Simulation summary

Q: What does the study of a defect (r²SCAN, against HSE06's band edges) give for interstitial Cl in orthorhombic strontium hafnate (No. 62)?
A: The mid-gap defect formation energy in the most favourable chemical-potential limit is 4.36 eV and the interstitial incorporation energy of chlorine from its elemental phase, with the Fermi level at the centre of the band gap is 2.96 eV.